Simulation summary

r²SCAN gives a pair of substitutional nickel (replacing ruthenium) and interstitial oxygen atoms in Ru (P6₃/mmc) (supercell size: 96 sites) (remark: not checked against measurements; only an order of magnitude, with no vibrational entropy) a log10 of the equilibrium pairing constant (the pairs' concentration over the product of the lone atoms', all per host atom, in dilute solution at 100 °C) of 10.1 and a log10 of the equilibrium pairing constant (the pairs' concentration over the product of the lone atoms', all per host atom, in dilute solution at 400 °C) of 5.6.